Simulation summary

crystal, space group, system, theory, volume [Å³/atom]
Cs2LiInBr6, Fm-3m, at 1.5 GPa, PBE, 32.1